- Si vacancy containing 4 H atoms close to the interface between Si4O5N2 and the underlying Si(001), 3.4 Å deep in Si, measured from interface 1: DFT-r2SCAN (remark: one site in one model; a nearby site is lower; a lower state of another sort isn't counted; a broken-symmetry spin state; not checked against measurements) energy released on binding 4 free H atoms at constant charge 0 12.73 eV, binding energy vs. 4 free H atoms (bound if > 0), Fermi energy at the valence-band maximum of Si 12.73 eV, energy released on binding 4 free H atoms, EF at mid-gap of Si 12.73 eV